compound & space group & system & functional & remark & result \\
\hline
Pd$_{5}$AuSn$_{3}$ & P6$_{3}$/mcm, No. 193 & under 7.5 GPa pressure & HSE12 & - & volume 16 Å³/atom \\
InBiSe$_{2}$ & Cm, No. 8 & - & PET-OMAD-S (machine-learned potential) & - & volume 27 Å³/atom \\
Sc$_{2}$PtAl$_{4}$Ge$_{2}$ & I4/mmm, No. 139 & - & DFT (r2SCAN) & - & theoretical band gap 0.0 eV \\
GaIn3N2Sb2 & Pm & - & OFR2 & doubtful: it includes the strain energy of another functional's geometry & formation energy 0.0 eV/atom \\
Sc$_{3}$CuSiS$_{7}$ & P6$_{3}$, No. 173 & sheared by +2.25% between the [1$\bar{1}$00] and [11$\bar{2}$0] axes & DFT (PBEsol) & - & energy relative to the unstrained cell 1.210 meV/atom; shear stress 0.975 GPa \\
Mn$_{2}$NiGe & P4/mmm, No. 123 & - & DFT (PBEsol) & - & bulk modulus 172 GPa \\
In$_{8}$Pb$_{3}$ & C2/m, No. 12 & - & DFT (r2SCAN) & - & volume 28 Å³/atom \\
Zr4Cr2IrRh & P4/mmm & on the lattice of Nb4Cr2IrRh & DFT (r2SCAN) & - & net magnetic moment 0.2 μB/atom \\
Li$_{2}$MgTiS$_{4}$ & I$\bar{4}$, No. 82 & - & mBEEF & - & mean electron effective mass 2.51 m_e \\
HfV2C2 & Immm & - & DFT (PBEsol) & - & formation energy -0.7 eV/atom \\
ordered PbS$_{0.25}$Se$_{0.5}$Te$_{0.25}$ & R3m, No. 160 & - & DFT (PBEsol) & - & formation energy -0.5 eV/atom \\
Mg$_{3}$SeTe$_{2}$ & P$\bar{3}$m1, No. 164 & - & DFT (PBEsol) & - & shear modulus (Hill average) 35.71 GPa; Young's modulus (Hill average) 87.93 GPa; Poisson's ratio (Hill average) 0.231; longitudinal speed of sound in a polycrystal 4.648 km/s; transverse speed of sound in a polycrystal 2.748 km/s \\
Re5Ag3 & Cmm2 & on the lattice of Nb5Ag3 & DFT (r2SCAN) & - & density of states within about 0.2 eV of the Fermi level 0.952 states/eV per atom \\
ordered Cs$_{2}$AuAs$_{0.5}$P$_{0.5}$ & Amm2, No. 38 & -2.4% uniaxial deformation along [100] & PET-OMAD-S (machine-learned potential) & - & volume 34 Å³/atom \\
Ba$_{3}$Ga$_{4}$Pb$_{2}$ & C2/m, No. 12 & - & vdW-DF & doubtful: it includes the strain energy of another functional's geometry & formation energy -0.5 eV/atom \\
RuCoNiCu2Al5 & Amm2 & -3.6% uniaxial strain along [001] & hybrid DFT (HSE06) & - & theoretical band gap 0.0 eV \\